Task: estimate the r2SCAN + SOC result for L21 InAg2Y (r2SCAN structure).
Answer: ⟨v_F⟩ 7.95 ×10⁵ m/s

Q: What does optB88-vdW//rev-vdW-DF2 give for the decomposition of surface-bound SiH2F to surface-bound SiH2 and fluorine adatom on W(110) (remark: not checked against measurements)?
A: The energy change of the surface reaction, each species adsorbed on its own is 0.23 eV.

Task: estimate the r2SCAN+rVV10 result for graphene-supported Ag_2 cluster (unreacted with the surface) (remark: this method missed its lab check).
Answer: energy of the heaped or upright form less the flat-lying form -0.13 eV

Q: What does RPBE give for the (110)_bcc//(111)_fcc Mo/Ir interphase boundary (the lowest in energy of 3 small samples, listed from the bottom up, matched at 14:15 surface cells, strained by up to 1.1%, each crystal's close-packed rows turned from the last one's by 11°, with about 25% of the atoms exchanged at random between the two interfacial planes) (remark: the same calculation in r2SCAN missed its lab check; the mixing is imposed, and needn't be stable)?
A: The work of adhesion W_ad of the Mo (lower)/Ir (upper) interface, including the energy of unmixing is 4.77 J/m^2.